Calculated properties

r2SCAN predicts that WCr2O6 [P-31m, #162] has a crystallographic density Dx of 7.13 g/cm^3, a signed distance to the hull of all other phases (positive above) of 23 meV per atom and an atomisation energy per atom of 5.93 eV per atom. In the lab, WCr2O6 (P42/mnm) shows a density of 6680 kg/m³.

r2SCAN predicts that Sc2GaAl [Cmcm] has a crystallographic density Dx of 4.00 g/cm^3, a signed distance to the hull of all other phases (positive above) of 31 meV per atom, an atomisation energy per atom of 4.19 eV per atom and a Fermi-level density of states of 0.67 per eV per atom.

r²SCAN+U predicts that TiAgF6 [C2, #5] has a crystallographic density Dx of 3.92 g/cm^3 and a signed distance to the hull of all other phases (positive above) of 54 meV per atom.

r²SCAN+rVV10 gives Cu2AgNa3O6 [Pmmm, #47] a crystallographic density Dx of 4.74 g/cm^3, a signed distance to the hull of all other phases (positive above) of 59 meV per atom and an atomisation energy per atom of 3.68 eV per atom.

r2SCAN gives NaIO4 (sodium periodate) [P21212, #18] a crystallographic density Dx of 4.73 g/cm^3, a signed distance to the hull of all other phases (positive above) of 231 meV per atom and an atomisation energy per atom of 2.85 eV per atom. In the lab, NaIO4 (tetragonal, I41/a) shows a density of 4.12 g/cm³ (single crystal).

r²SCAN+U predicts that CeNaRb2I6 [Fm-3m, #225] has a crystallographic density Dx of 3.80 g/cm^3 and a signed distance to the hull of all other phases (positive above) of 58 meV per atom.

r2SCAN gives CuK3F5 [P-1, #2] a crystallographic density Dx of 3.11 g/cm^3 and an atomisation energy per atom of 3.81 eV per atom.

PBE predicts that RhLaS3 [Pnma, #62] has a crystallographic density Dx of 5.60 g/cm^3, a signed distance to the hull of all other phases (positive above) of 89 meV per atom and an atomisation energy per atom of 5.09 eV per atom.

PBE predicts that BaYbY2O5 [Cmcm] has a crystallographic density Dx of 6.67 g/cm^3, a signed distance to the hull of all other phases (positive above) of 33 meV per atom, an atomisation energy per atom of 6.22 eV per atom and a Fermi-level density of states of 0.35 per eV per atom.

r²SCAN+rVV10 gives Al2Sr3As4 [C2/c, #15] a crystallographic density Dx of 4.27 g/cm^3, a signed distance to the hull of all other phases (positive above) of -42 meV per atom and an atomisation energy per atom of 4.01 eV per atom. Experimentally, it has a density of 4.259 g/cm³ (monoclinic, 200 K, from X-ray cell).

r2SCAN predicts that MgSrSi [P4/nmm, #129] has a crystallographic density Dx of 3.00 g/cm^3, a signed distance to the hull of all other phases (positive above) of -92 meV per atom, an atomisation energy per atom of 3.20 eV per atom and a Fermi-level density of states of 0.03 per eV per atom.

r2SCAN gives Cr2MnSe4 [Fd-3m, #227] a crystallographic density Dx of 5.21 g/cm^3, a signed distance to the hull of all other phases (positive above) of -36 meV per atom and an atomisation energy per atom of 3.80 eV per atom.

r²SCAN+rVV10 gives TcBr3 [P63/mcm] a crystallographic density Dx of 5.06 g/cm^3, a signed distance to the hull of all other phases (positive above) of 36 meV per atom and an atomisation energy per atom of 3.27 eV per atom.

r²SCAN+U gives Tc2MnCaO6 [P42/nmc, #137] a crystallographic density Dx of 5.72 g/cm^3 and a signed distance to the hull of all other phases (positive above) of -1 meV per atom.

PBE predicts that Pt3Ni2Ce [P6/mmm, #191] has a crystallographic density Dx of 13.88 g/cm^3, a signed distance to the hull of all other phases (positive above) of 5 meV per atom, an atomisation energy per atom of 5.72 eV per atom and a Fermi-level density of states of 1.44 per eV per atom.

r2SCAN gives AlZnPt2 [P4/mmm, #123] a crystallographic density Dx of 14.09 g/cm^3, an atomisation energy per atom of 4.94 eV per atom and a Fermi-level density of states of 0.21 per eV per atom.

r2SCAN gives TlAlF4 (thallium tetrafluoroaluminate) [C2/c, #15] a crystallographic density Dx of 6.25 g/cm^3, a signed distance to the hull of all other phases (positive above) of -26 meV per atom and an atomisation energy per atom of 4.79 eV per atom. Measurements on TlAlF4 (tetragonal, P4/mmm) find a density of 6.09 g/cm³.

r2SCAN predicts that CrInFe2Se6 [P21/m, #11] has a crystallographic density Dx of 5.10 g/cm^3, an atomisation energy per atom of 3.54 eV per atom and a Fermi-level density of states of 0.15 per eV per atom.

r²SCAN+U gives NbMnCsO4 [I-4, #82] a crystallographic density Dx of 3.51 g/cm^3 and a signed distance to the hull of all other phases (positive above) of 69 meV per atom.

PBE gives PtPdSc2 [Fm-3m, #225] a crystallographic density Dx of 9.00 g/cm^3, a signed distance to the hull of all other phases (positive above) of -23 meV per atom, an atomisation energy per atom of 5.45 eV per atom and a Fermi-level density of states of 0.64 per eV per atom.

r2SCAN gives Ti2LaCaO6 [R32, #155] a crystallographic density Dx of 5.23 g/cm^3, a signed distance to the hull of all other phases (positive above) of 8 meV per atom, an atomisation energy per atom of 6.74 eV per atom and a Fermi-level density of states of 0.31 per eV per atom.

r²SCAN+rVV10 predicts that Ni4CuO5 [I4/m, #87] has a crystallographic density Dx of 6.97 g/cm^3 and an atomisation energy per atom of 4.89 eV per atom.

r2SCAN gives Co9H [I4/mmm, #139] a crystallographic density Dx of 8.82 g/cm^3, an atomisation energy per atom of 4.45 eV per atom and a Fermi-level density of states of 0.64 per eV per atom.

r²SCAN+rVV10 predicts that KOH·3H2O [Amm2] has a crystallographic density Dx of 1.70 g/cm^3, a signed distance to the hull of all other phases (positive above) of 36 meV per atom and an atomisation energy per atom of 3.56 eV per atom.